Simulation summary

MoSn2S6 (space group R-3), -1.5% uniaxial strain along [0001] | rev-vdW-DF2 | mean transverse strain: 0.207 %
WSiC2 (space group P63mc), -4.5% uniaxial strain along [0001] | DFT (PBE) | mean transverse strain: 1.235 %
ordered Zr0.2Ti0.8N (space group R-3m), -1% [0001] uniaxial strain | DFT (PBEsol) | mean transverse strain: 0.291 %
AlBAs2 (space group R3m), +3.6% uniaxial strain along [1-100] | DFT (PBE) | mean transverse strain: -0.622 %
PtGe3Se3Te (space group P4/mmm), +1% [110] uniaxial strain | r2SCAN meta-GGA | mean transverse strain: -0.320 %
ordered W0.5Mo0.5S2 (space group P-6m2), +1% [11-20] uniaxial strain | rev-vdW-DF2 | mean transverse strain: -0.206 %
CuZr (space group Pm-3m), -0.8% [110] uniaxial strain | DFT (PBEsol) (remark: doubtful) | mean transverse strain: 0.301 %
GaAl2As3 (space group P3m1), +0.8% [1-100] uniaxial strain | DFT (PBEsol) | mean transverse strain: -0.197 %